Simulation summary

Zr4Al [I4/m] / r²SCAN / ρ × λ parallel to the c axis: 10.79 10⁻¹⁶ Ω m²
ordered Ga2Se1.5S0.5Te [Cm] / GGA-PBEsol / mean clamped-ion dielectric constant: 7.259 / polarization-averaged long-wavelength refractive index: 2.694
Co3RuPd4Si4 [I-42m] / HSE / ΔE_f: -0.56 eV/atom
silver indium selenide [P3m1] / GGA-PBEsol / average DOS within approximately ±0.2 eV of the Fermi level: 0.186 states/eV per atom / mean magnitude of the group velocity on the Fermi surface: 2.660 10⁵ m/s / modulus of rigidity (Hill average): 9.96 GPa / VRH Young's modulus: 28.05 GPa / energy difference ΔE with respect to the I-42d phase: 76.37 meV/atom / polycrystalline Poisson's ratio ν (Hill average): 0.408
Ba2WO5 [C2/c] / GGA-PBEsol / Debye temperature derived from elastic moduli: 317.9 K
sodium metaborate [Cmc21], -3% uniaxial strain along [010] / HSE / computed smallest valence-to-conduction band gap at the same k-point: 5.794 eV / strain energy: 2.142 meV/atom / uniaxial stress (tension positive): -1.623 GPa
MgCd5S4Te2 [Cm] / r²SCAN / electron effective mass m*: 0.15 m_e
In4AlGaP2Sb4 [P1] / r2SCAN0+SOC / mixing enthalpy with respect to Cm In2AlPSb2 and Cm In2GaPSb2: 0.337 meV/atom